Simulation summary

Within r2SCAN meta-GGA, tetragonal CoGaPt2 (I4/mmm, tetragonal) is found to have a magnetic polarization J of 0.46 T and a P(EF) of -6 %.

orthorhombic Ba2F2MnS3 (Pnma, orthorhombic) was studied in r2SCAN meta-GGA, where its magnetic polarization J equals 0.19 T.

Within r2SCAN+rVV10, orthorhombic Ba2MnPuSe5 (Cmc2_1, orthorhombic) is found to have a magnetic polarization J of 0.40 T and a P(EF) of 100 %.

Within r2SCAN meta-GGA, trigonal BaCrH8Mg2 (P-3m1, trigonal) is found to have a magnetic polarization J of 0.18 T.